Simulation summary

Q: What does r2SCAN+SOC give for tin replacing antimony (5-fold site) in CuTi<sub>2</sub>Sb<sub>3</sub> in P-4m2 (1 in 12) (remark: doubtful: it includes the strain energy of another functional's geometry)?
A: The ΔE<sub>sub</sub> is 0.69 eV.

Q: What does r2SCAN+D3(BJ)-ATM give for the LiNaSe2Zn (001) surface in C2/m, #12 (7.9 Å film)?
A: The surface energy is 0.42 J/m^2.

Task: estimate the HSE03 result for a neutral silver vacancy in Au<sub>9</sub>Ag<sub>2</sub>Sn in P4/mmm (24-atom cell).
Answer: electronic density of states near the Fermi level (within about 0.4 eV) 0.300 states/eV per atom

Q: What does r²SCAN give for molybdenum replacing gallium in tetragonal AgGaS<sub>2</sub> (1 in 10) (remark: doubtful)?
A: The theoretical width of the largest electronic gap close to E<sub>F</sub> is 0.774 eV.
As measured, undoped AgGaS2 (I-42d) has a band gap of 2.7 eV.

Q: What does vdW-DF-C09 give for a ScIrGa(10-10) slab in P-62m (12.1 Å film) (remark: doubtful: it includes the strain energy of another functional's geometry)?
A: The surface energy is 2.05 J/m^2.

Q: What does TASK give for LaAlTaNbO<sub>8</sub> in P2 (remark: doubtful)?
A: The m<sub>e</sub>* is 4.74 m₀.

Q: What does GW (G0W0@r2SCAN) give for an atomically thin sheet of Bi<sub>2</sub>Sb<sub>2</sub>STe<sub>5</sub> in P2/m (2 layers)?
A: The theoretical energy band gap is 0.85 eV.

Q: What does MACE-MPA-0 (machine-learned potential) give for Au<sub>3</sub>Ag<sub>4</sub> in Immm (remark: without LO-TO splitting)?
A: The top zone-centre optical mode is 137 cm-1.

Task: estimate the SevenNet-0 (machine-learned potential) result for AgNi<sub>2</sub>GaF<sub>8</sub> in Cmmm.
Answer: cell volume per atom 12.7 Å³/atom

Q: What does BLYP+D3 give for magnesium replacing bismuth in Cs<sub>2</sub>AgBiBr<sub>6</sub> double perovskite (1 in 4) (remark: doubtful: it includes the strain energy of another functional's geometry)?
A: The ΔE<sub>sub</sub> is -1.09 eV.

Task: estimate the PET-OMAD-S (machine-learned potential) result for gold replacing silver in SrAgSi in I-4m2 (1 in 10).
Answer: ΔE<sub>sub</sub> -0.86 eV

Q: What does r2SCAN-L give for A15 Nb<sub>3</sub>Sn in Pm-3n?
A: The electronic density of states near the Fermi level (within about 0.4 eV) is 1.162 states/eV per atom.